First-principles data

Calculations on LaRhPd4 [Cmmm, orthorhombic] with DFT-r2SCAN yield a nearest neighbours (Rh–Pd) of 2.66 Å and a nearest neighbours (La–Pd) of 3.07 Å.